When a single Ca impurity in OSG (SiCOH) with a CH3/Si ratio of 1 (defect charge +2, ensemble average over cells) is calculated with PBEsol on r2SCAN geometries (remark: not checked against measurements; the glass is a bond-switching model; a saddle is unconfirmed), the ΔE‡ for 10 Å migration from the lowest-energy site is 1.75 eV.

We ran HSE06 on r2SCAN geometries on interstitial Al in a-SiN:H with 20 at.% H (defect charge +1, ensemble average over cells) (remark: not checked against measurements; the glass is a bond-switching model; may be too low, as a lower state was found; a lower path may be missing; the guest binds to a flaw of the glass in some cells) and found that its ΔE‡ for 10 Å migration from the lowest-energy site is 3.61 eV.

When an extra Na atom in porous organosilicate dielectric (SiCOH) with 2 CH3 : 3 Si (defect charge 0, ensemble average over cells) is calculated with HSE06 on r2SCAN geometries (remark: not checked against measurements; the glass is a bond-switching model), the ΔE‡ for 10 Å migration from the lowest-energy site is 0.21 eV.

We ran r2SCAN on an extra Al atom in amorphous SiOₓ with x = 1.5 (charge 0, mean over cells) (remark: not checked against measurements; the glass is a bond-switching model) and found that its ΔE‡ for 10 Å migration from the lowest-energy site is 2.30 eV.

We ran PBEsol on r2SCAN geometries on interstitial Ga in a-SiN:H with 20 at.% H (defect charge +1, ensemble average over cells) (remark: not checked against measurements; the glass is a bond-switching model; a lower path may be missing; the guest binds to a flaw of the glass in some cells) and found that its ΔE‡ for 10 Å migration from the lowest-energy site is 1.91 eV.

We ran r2SCAN on an extra Rh atom in amorphous SiO2 (charge +1, mean over cells) (remark: this method missed its lab check; a learned potential made the glass) and found that its ΔE‡ for 10 Å migration from the lowest-energy site is 0.66 eV.

We ran HSE06 on r2SCAN geometries on an extra Al atom in ordinary-density amorphous SiO2 built by bond switching (defect charge 0, ensemble average over cells) (remark: not checked against measurements; the glass is a bond-switching model) and found that its ΔE‡ for 10 Å migration from the lowest-energy site is 2.64 eV.

We ran DD-PBE0 on r2SCAN geometries on a single Na impurity in phosphosilicate glass at 1 P : 8 Si (defect charge +1, ensemble average over cells) (remark: not checked against measurements; the glass is a bond-switching model) and found that its ΔE‡ for 10 Å migration from the lowest-energy site is 0.95 eV.

When an extra Ag atom in amorphous As2Se3 (charge 0, mean over cells) is calculated with HSE06 on r2SCAN geometries (remark: not checked against measurements; a learned potential made the glass; charge or spin leaves the guest in some cells; the guest binds to a flaw of the glass in some cells), the ΔE‡ for 10 Å migration from the lowest-energy site is 0.64 eV.

We ran DD-PBE0 on r2SCAN geometries on an extra Cu atom in amorphous Sc2O3 (charge 0, mean over cells) (remark: not checked against measurements; a learned potential made the glass; charge or spin leaves the guest in some cells) and found that its ΔE‡ for 10 Å migration from the lowest-energy site is 1.30 eV.

We ran r2SCAN+rVV10 on r2SCAN geometries on an extra Mo atom in amorphous Zr2Al2O7 (charge 0, mean over cells) (remark: not checked against measurements; a learned potential made the glass) and found that its ΔE‡ for 10 Å migration from the lowest-energy site is 3.87 eV.

We ran HSE06 on r2SCAN geometries on interstitial Mg in amorphous In2O3 (defect charge +2, ensemble average over cells) (remark: not checked against measurements; a learned potential made the glass) and found that its ΔE‡ for 10 Å migration from the lowest-energy site is 2.01 eV.